At the DFT-PBE level, neutral O_i in MoTaSe3Te (No. 156) (periodic cell with 24 atoms) (remark: doubtful: the average over energy may be far from the value at the Fermi level itself, and can even change the other way) shows a N(E) within ~0.4 eV of E_F of 0.431 states/eV per atom.
At the DFT (LDA) level, Al_Si (site 2 of 2) in palladosilicide (Pd2Si) (16.7% Al-doped) shows a N(E) within ~0.4 eV of E_F of 0.296 states/eV per atom.
At the DFT-PBE level, PdPtSi2 (No. 26) (with +2.4% equibiaxial strain parallel to (010) in the ordered crystal's frame) shows a N(E) within ~0.4 eV of E_F of 0.255 states/eV per atom.
At the DFT-PBE level, TaZrC2 (No. 123) (remark: doubtful) shows a N(E) within ~0.4 eV of E_F of 0.289 states/eV per atom and a TaC–ZrC mixing energy (Fm-3m endmembers as reference) of -5.642 meV per atom.
According to DFT-PBEsol, a neutral Cu-on-Co antisite in CoCu (P-6m2) (36-atom cell) has a N(E) within ~0.4 eV of E_F of 1.013 states/eV per atom, a spin polarisation in the vicinity of the Fermi level of -61.15 %, a net μ_spin per cell of 24.51 Bohr magnetons and a maximum site-projected spin moment of 1.493 Bohr magnetons.
At the DFT (LDA) level, Sb_Se (site 1 of 2) in W2NbTiS4Se4 (No. 187) (25% Sb-doped) shows a N(E) within ~0.4 eV of E_F of 0.543 states/eV per atom.
At the LAK level, neutral W_Ti in WTaTiN3 (No. 156) (periodic cell with 24 atoms) shows a N(E) within ~0.4 eV of E_F of 0.195 states/eV per atom.
According to DFT-PBEsol, Ca_Sr in Al4Sr (No. 139) (1 of 5 replaced) has a N(E) within ~0.4 eV of E_F of 0.301 states/eV per atom.
At the DFT-PBE level, Ag_Cu (site 1 of 3) in CuAl (No. 2) (10% Ag-doped) shows a N(E) within ~0.4 eV of E_F of 0.215 states/eV per atom.
At the DFT-r2SCAN level, Bi_Sn (site 2 of 2) in Sn2Zn3Ag3 (No. 25) (1 of 8 replaced) shows a N(E) within ~0.4 eV of E_F of 0.277 states/eV per atom.
At the RPBE level, a neutral In vacancy (11-fold site) in In2Bi (P63/mmc) (36-atom cell) shows a N(E) within ~0.4 eV of E_F of 0.451 states/eV per atom.
At the DFT-r2SCAN level, neutral V_C in Ge2SiC (No. 31) (periodic cell with 32 atoms) shows a N(E) within ~0.4 eV of E_F of 0.262 states/eV per atom.
At the DFT (LDA) level, Zn3Pd (No. 187) shows a N(E) within ~0.4 eV of E_F of 0.359 states/eV per atom.
At the DFT-PBE level, neutral V_Hf (next to 6 Hf, 2 Y and 4 Zr) in ZrHf2Y (No. 25) (periodic cell with 32 atoms) shows a N(E) within ~0.4 eV of E_F of 1.127 states/eV per atom.
At the DFT-PBEsol level, neutral C_i in Ge7C (No. 156) (periodic cell with 32 atoms) shows a N(E) within ~0.4 eV of E_F of 0.168 states/eV per atom.
According to DFT-PBE, a neutral Al-on-Ni antisite in RuNiAl3 (I4mm) (25-atom cell) has a N(E) within ~0.4 eV of E_F of 0.220 states/eV per atom.
At the DFT-PBEsol level, S_N in NbHfCN (No. 156) (1 of 9 replaced) shows a N(E) within ~0.4 eV of E_F of 0.228 states/eV per atom.
At the DFT-r2SCAN level, B_C in Si5C (No. 156) (1 of 4 replaced) shows a N(E) within ~0.4 eV of E_F of 0.103 states/eV per atom.
According to DFT-PBEsol, O_N in W2NbCN2 (No. 187) (1 of 8 replaced) has a N(E) within ~0.4 eV of E_F of 0.352 states/eV per atom.
According to DFT-PBE, As substituting for Si (next to 4 Ir and 6 Si) in CoIr2Si6 (P-3m1) (1 in 24) has a N(E) within ~0.4 eV of E_F of 0.351 states/eV per atom.
According to DFT-PBE, MoVC (No. 119) has a N(E) within ~0.4 eV of E_F of 0.733 states/eV per atom.
According to PBE+D3(BJ), W3NbS4Te4 (No. 6) (remark: doubtful) has a N(E) within ~0.4 eV of E_F of 0.292 states/eV per atom.
According to r²SCAN+D3(BJ), MoW2NbSe8 (No. 187) has a N(E) within ~0.4 eV of E_F of 0.222 states/eV per atom.
According to DFT-PBEsol, ZnPtZr2 (No. 99) has a N(E) within ~0.4 eV of E_F of 0.591 states/eV per atom.
At the DFT (LDA) level, Sn2In2Au11Ag (No. 139) (remark: doubtful) shows a N(E) within ~0.4 eV of E_F of 0.321 states/eV per atom.
According to DFT-PBE, neutral Al_Cu in Al4CuPt (No. 97) (periodic cell with 24 atoms) has a N(E) within ~0.4 eV of E_F of 0.369 states/eV per atom.
According to DFT-PBEsol, B2 AlRh (No. 221) has a N(E) within ~0.4 eV of E_F of 0.303 states/eV per atom.
According to optB88-vdW, neutral V_S in lautite (CuAsS) (periodic cell with 24 atoms) has a N(E) within ~0.4 eV of E_F of 0.083 states/eV per atom.
Measurements on Fe0.6Ni0.4 (alloy, Fm-3m) find an ordered moment of 2.44 μB (polycrystal, for Fe, 298 K, disordered, neutron scattering). According to DFT-r2SCAN, Fe3Ni2 (P4/mmm) has a N(E) within ~0.4 eV of E_F of 0.629 states/eV per atom, a spin polarisation in the vicinity of the Fermi level of -58.95 % and a maximum site-projected spin moment of 2.911 Bohr magnetons.
At the DFT-PBE level, Zn substituting for Ni in Fe3CoNi2 (Pmmm) (1 in 12) shows a N(E) within ~0.4 eV of E_F of 0.948 states/eV per atom, a spin polarisation in the vicinity of the Fermi level of -44.38 %, a net μ_spin per cell of 62.55 Bohr magnetons and a maximum site-projected spin moment of 2.643 Bohr magnetons.
At the DFT-PBEsol level, Ta (No. 229) shows a N(E) within ~0.4 eV of E_F of 1.309 states/eV per atom.
At the DFT-r2SCAN level, NaCl-type SnAs shows a N(E) within ~0.4 eV of E_F of 0.337 states/eV per atom, a Hill-averaged shear modulus G_H of 36.36 GPa, a Young's modulus E in the Hill approximation of 93.45 GPa, a C11 of 151.7 GPa, a C12 of 32.85 GPa and a C44 of 25.88 GPa.